Simulation summary

[TASK] an O vacancy with added F near the interface of HfO2/SiO2 on Si(001) (model 2), 0.0 Å into the Si from interface 1, the upper (001) face of Si against SiO2 (remark: one site in one model; a metastable level in HSE06; the same calculation in HSE06 missed its lab check): transition level above valence band of Si (+1/0) = 0.88 eV